DFT results

Within an optimally tuned hybrid with spin-orbit coupling, cubic barium metastannate is found to have a calculated E_g of 3.23 eV. As measured, it has a band gap of 3.1 eV (perovskite).
Within r2SCAN meta-GGA, the strontium niobium vanadium oxide SrNb2V2O11 (Cm) is found to have a density of 3.86 g/cm3, a formation energy with respect to competing phases of -2 meV/atom and an atomisation energy per atom of 6.32 eV per atom.
RbGeBrCl2 (Pna21) was studied in HSE06 hybrid DFT, where its calculated minimum vertical gap between the valence and conduction bands equals 3.89 eV.
Within r2SCAN meta-GGA, LaN (Cmcm) is found to have a magnetic moment of 0.00 μ_B/atom.
LaGeH (Cmcm) was studied in linear response in r²SCAN, where its EPC constant λ equals 0.25.
Ga2Si3O7 (Cmc21) was studied in HSE06 hybrid DFT, where its calculated E_g equals 1.11 eV.
Within HSE06 hybrid DFT, LiH2PO2 (C2/m) is found to have a calculated E_g of 6.76 eV.
NaAlTe2 (I4/mcm) was studied in HSE06 with spin-orbit coupling, where its calculated E_g equals 1.92 eV.
TlCa2AsTe4 (Cm) was studied in r²SCAN+rVV10 (remark: without LO-TO splitting), where its top zone-centre optical mode equals 204 cm-1.
TiB (Pnma) was studied in DFT (PBEsol), where its electron-phonon resistivity at 300 K equals 15.1 μΩ cm. Measurements on TiB (Pnma) find a resistivity of 40 μΩ cm (rhombic).
Li2SrSiS4 (I-42m) was studied in time-dependent r²SCAN, where its main peak position of the TDDFT energy-loss function equals 17.7 eV.
Ta3N4 (Amm2) was studied in r2SCAN meta-GGA, where its heat of formation equals -1.26 eV per atom.